## Ti2Pt6B (Fm-3m, cubic)
WC results
magnetic moment: 0.25 μB per atom

## RuCo2AlC (P4/mmm, tetragonal)
GGA-PBEsol results
remark: without LO-TO splitting
highest zone-center phonon: 673 cm⁻¹

## ErSH (P-6m2, hexagonal)
HSE results
largest spin moment on one atom: 2.967 μB

## Xe (Im-3m), +2.4% shear strain between [001] and [110]
r2SCAN+D3(BJ) results
energy relative to the unstrained cell: 0.365 meV/atom
shear stress: 0.077 GPa

## Ag4PbBi (F-43m, cubic)
HSE results
remark: without LO-TO splitting
highest zone-center phonon: 192 cm⁻¹

## C34H42N6NiS4 (P-1, triclinic)
r2SCAN+D3(BJ) results
lowest optical phonon at the zone centre (negative if imaginary): 29.77 cm⁻¹

## BeHg2ZnTe4 (R3m)
vdW-DF2 results
remark: without LO-TO splitting
highest zone-center phonon: 422 cm⁻¹

## V6GaPt (Pm-3)
LDA results
remark: doubtful: it includes the strain energy of another functional's geometry
formation energy: -0.34 eV per atom